Computed values

hybrid DFT (HSE06) gives CsNbN₂ (cesium niobium nitride) in Fd-3m, cubic a theoretical electronic band gap of 2.6 eV.
DFT (r2SCAN) gives KGeO(AsO4) in Cmce a ΔEf of -1.7 eV per atom.
r²SCAN+rVV10 predicts that DyVO4 in I41/amd has a ΔEf of -3.4 eV per atom.
r²SCAN, for its lowest face gives Heusler Co2NbAl in Fm-3m a surface formation energy per unit area of 2.64 J/m2 and a work function Φ of 4.45 eV.
DFT (r2SCAN) gives the (100) surface of ordered ZnGe₀.₅Si₀.₅P₂ in I-4, tetragonal a surface formation energy of 1.1 J/m2.
DFT (r2SCAN) gives Cd3ZnO4 in Pmn21 a volume of 15 Å3/atom.
hybrid DFT (HSE06) gives AsTeS₅ in P1, triclinic a theoretical Eg (direct) of 2.34 eV and a theoretical energy gap including spin-orbit interaction of 2.26 eV.
DFT (r2SCAN) gives the (2-1-13) surface of Ta8Rh in R-3 a surface formation energy of 2.6 J/m2.
DFT (r2SCAN) gives Ta₅Be₂As (tantalum beryllium arsenide) in I4/mcm, tetragonal a ρ of 13.83 g/cm^3, an energy relative to the most stable decomposition products of -37 meV per atom, a cohesive energy of 6.68 eV per atom and a density of states at the Fermi level of 0.55 per eV per atom.
DFT (r2SCAN) predicts that Mo₃Al₄Ge₂ (molybdenum aluminum germanide) in C2, monoclinic has a shear modulus μ of 102 GPa and a Young's modulus E of 254 GPa.
r²SCAN, against HSE06's band edges predicts that interstitial Ag in barium digermanate in Cmce, orthorhombic has a position of the defect's donor level below E_CBM of 0.36 eV, a depth of the deepest CTL from the closest band edge of 1.52 eV and an acceptor level above the VBM of 3.55 eV.
DD-RSH-CAM with spin-orbit coupling gives ZnAlON in Pmc2₁, orthorhombic a theoretical electronic band gap of 4.5 eV.
DFT (r2SCAN) predicts that Pd₉Si₂ (palladium silicide) in Pnma, orthorhombic has a r²SCAN adsorption energy of H of -0.55 eV, a r²SCAN adsorption energy of S of -1.997 eV and a r2SCAN-calculated ΔΔE_ads(H − S) of 1.45 eV.
DFT (r2SCAN) gives kagome CoSn a shear modulus μ of 65 GPa and a Young's modulus E of 163 GPa.
r²SCAN+rVV10 predicts that LaGeS3 in P21/c has a magnetic moment of 0.0 μ_B/atom.
HSE06+D3 gives ZnInAsSe in R3m, rhombohedral a ΔEf of -0.5 eV per atom.
DFT (r2SCAN) gives the (110) surface of Ni₈ZnSi₂ (nickel zinc silicide) in Immm, orthorhombic (no spin) a surface formation energy of 2.2 J/m2.
DFT (r2SCAN) gives Pb16CuZr12Ti3O48 in P1 a ρ of 7.96 g/cm^3, an energy relative to the most stable decomposition products of 58 meV per atom, a cohesive energy of 5.88 eV per atom and a density of states at the Fermi level of 0.14 per eV per atom.
hybrid DFT (HSE06) gives BaCuP (barium copper phosphide) in P6₃/mmc, hexagonal a volume of 24 Å3/atom.
r²SCAN+U gives NiMnV4O12 in P-1 a ΔEf of -2.2 eV per atom.
DFT (r2SCAN) gives the Ta-Pd-Au compound TaPd₅Au₂ in I4/mmm, tetragonal a ΔEf of -0.3 eV per atom.
DFT (PBEsol) gives MAX-phase Ti₂GaN a mean specific surface energy of the Wulff polyhedron of 2.135 J/m2, a percentage of total facet area from the dominant form in the equilibrium morphology of 44 %, an equilibrium morphology flatness of 1, a Wulff shape elongation of 1.31, a degree of sphericity of the equilibrium crystal habit of 0.93 and a formation energy of a 5-nanometer particle of -1.122 eV per atom.
DFT (PBEsol) gives the (010) surface of NaSrFeF₆ (sodium strontium iron fluoride) in P2₁2₁2₁, orthorhombic a surface formation energy of 0.4 J/m2.
G0W0 from r²SCAN (with r²SCAN's spin-orbit coupling added) gives Cs₃CdTe₃ (cesium cadmium telluride) in C2/m, monoclinic a theoretical Eg^dir (G0W0+SOC) of 2.38 eV and a lowest direct bandgap relative to the fundamental bandgap (one-shot GW with spin-orbit interaction) of 0.04 eV.